Within PBE+D3(BJ), a 2D sheet of monoclinic ordered Hf0.5Zr0.5SeTe (space group Pm) (1 layer) is found to have a cleavage energy Ecl of 0.47 J/m^2. orthorhombic ordered Sn0.5Ge0.5Se (space group Pmc21) was studied in PET-MAD-S 1.6 (machine-learned potential) (remark: doubtful: it includes the strain energy of another functional's geometry), where its formation energy from the elements equals -0.30 eV atom⁻¹. The (110) surface of Au (space group Fm-3m) (5.7 Å film) was studied in DFT-PBE, where its work function equals 4.98 eV. When it is measured, the work function is 5.2 eV (fcc, single crystal, (110) face). Within LAK, a neutral germanium monovacancy in monoclinic ordered Ge0.125Si0.875 (space group Pm) (32-atom cell, Ge-rich) (remark: doubtful: it includes the strain energy of another functional's geometry) is found to have a formation energy of 4.08 eV. Within DFT-r2SCAN, the (110) surface of CuPN2 (space group I-42d) (7.7 Å film) is found to have an IP of 5.70 eV. A neutral tungsten monovacancy (site 1 of 4) in trigonal W2MoN3 (space group P3m1) (48-atom cell) was studied in DFT-PBE, where its average displacement of first-nearest-neighbor atoms away from the defect site equals 0.011 Å and its maximum host-atom displacement equals 0.222 Å. Within DFT-PBE, the (010) surface of Fe3Co (space group Cmmm) (6.0 Å film) is found to have a work function of 4.81 eV. A substitutional indium impurity at the magnesium site (site 2 of 3) in monoclinic MgSnO2 (space group Pm) (1 in 6) was studied in PET-OMat-S+D3(BJ) (machine-learned potential), where its ΔE_sub equals 3.40 eV. Within DFT-PBE, a neutral iron-on-zirconium antisite in cubic Laves phase ZrFe2 (24-atom cell) is found to have an average displacement of first-nearest-neighbor atoms away from the defect site of -0.038 Å and a maximum host-atom displacement of 0.131 Å. A neutral molybdenum monovacancy (site 1 of 2) in hexagonal MoN (space group P63/mmc) (32-atom cell, N-rich) was studied in DFT (LDA), where its formation energy equals 0.03 eV. The (11-20) surface of Sr2PH (space group P3m1) (6.6 Å film) was studied in DFT-PBEsol, where its γ_surf equals 0.65 J/m^2. Within DFT-PBE, a substitutional lead impurity at the indium site (site 1 of 2) in tetragonal AgCuIn2Te4 (space group I-4) (1 in 8) is found to have a length of lattice vector a of 6.451 Å, a c lattice constant of 12.84 Å, an average distance from the impurity site to the 4 nearest atoms of 3.020 Å and a change in cell volume per atom of 1.197 %. A 2D sheet of rhombohedral PtTe (space group R-3m) (3 layers) was studied in rev-vdW-DF2, where its work function equals 4.77 eV. Within DFT-PBE, ilmenite-type LiNbO3 (space group R-3) (remark: doubtful: it includes the strain energy of another functional's geometry) is found to have a formation energy from the elements of -2.57 eV atom⁻¹. Experimentally, LiNbO3 (hexagonal, R3c) has a formation enthalpy of -1365.2 kJ/mol (298 K). Within GFN1-xTB (tight binding), trigonal Ge11Si (space group P3m1) is found to have an isotropic shear modulus μ (Hill approximation) of 33.83 GPa, a modulus of elasticity (Hill average) of 87.29 GPa, a c11 of 118.4 GPa, a c12 of 47.64 GPa and a c13 of 42.17 GPa. A neutral As vacancy in chalcopyrite ZnSiAs2 (space group I-42d) (32-atom cell, from the pure elements) was studied in DFT-PBEsol, where its formation energy equals 2.78 eV. Within DFT-PBEsol, a neutral silicon monovacancy in tetragonal WSi2 (space group I4/mmm) (under -3.6% of biaxial strain in the (001) plane, 27-atom cell) is found to have a DOS near EF (about ±0.4 eV) of 0.302 states/eV per atom. orthorhombic PtPdGeSi (space group Pmn21) was studied in MACE-MPA-0 (machine-learned potential) (remark: without LO-TO splitting), where its ω_max(Γ) equals 340 cm⁻¹. Within DFT-PBEsol, a (010)-oriented orthorhombic Ta2O5 surface (space group Pmmn) (6.5 Å film) is found to have an IP of 5.64 eV. Within r²SCAN+D3(BJ), a (10-10)-oriented trigonal In6SbAs2P3 surface (space group P31m) (6.5 Å film) is found to have an electron affinity χ of 4.20 eV. A substitutional cadmium impurity at the indium site (site 1 of 2) in triclinic ordered In0.75Ga0.25Te (space group P-1) (1 in 12) was studied in DFT-PBEsol, where its DOS near EF (about ±0.4 eV) equals 0.387 states/eV per atom. a (0001)-oriented trigonal RhPd2 surface (space group P-3m1) (6.7 Å film) was studied in DFT-PBE, where its γ_surf equals 1.34 J/m^2. A substitutional iron impurity at the tantalum site in a sheet of TaWSe4 (1 in 6) was studied in DFT-r2SCAN, where its total spin moment ms of the cell equals 2.348 μB and its largest single-site spin moment (m_max) equals 1.266 μB. Within r²SCAN+rVV10, monoclinic Sb2SeSTe (space group P2/m) is found to have a computed largest gap near EF of 0.540 eV and a computed E_gap (HOMO-LUMO) of 0.540 eV. A neutral carbon monovacancy (site 6 of 6) in trigonal TaSiC2 (space group P3m1) (36-atom cell, from the pure elements) was studied in PET-OMat-S (machine-learned potential), where its formation energy equals 1.00 eV. Within r²SCAN+rVV10, a 2D sheet of rhombohedral MnBi2Se2Te2 (space group R-3m) (2 layers) is found to have an electron affinity χ of 4.32 eV. Within vdW-DF, a substitutional gallium impurity at the aluminum site in CsCl-type NiAl (12.5% Ga) is found to have a DOS near EF (about ±0.4 eV) of 0.481 states/eV per atom. Within DFT-PBE, a (100)-oriented orthorhombic ZrCoH3 surface (space group Cmcm) (7.1 Å film) is found to have a magnetization M of 0.16 μB per atom. Within revTPSS, HfSiO4 (space group Cmmm) (remark: doubtful: it includes the strain energy of another functional's geometry) is found to have a formation energy from the elements of -2.96 eV atom⁻¹. Experimentally, HfSiO4 (hafnon (zircon structure), I41/amd) has a formation enthalpy of -2050.6 kJ/mol (298 K, drop solution calorimetry). The (11-20) surface of CdZnS2 (space group R3m) (5.9 Å film) was studied in DFT (LDA), where its γ_surf equals 0.54 J/m^2. A neutral zirconium monovacancy (site 2 of 2) in tetragonal ordered Hf0.25Zr0.75O2 (space group P-42m) (24-atom cell, from the pure elements) was studied in MACE-MPA-0 (machine-learned potential), where its formation energy equals 15.35 eV. Within DFT (LDA), a 2D sheet of trigonal PtS2 (space group P-3m1) (2 layers) is found to have an electron affinity χ of 5.02 eV.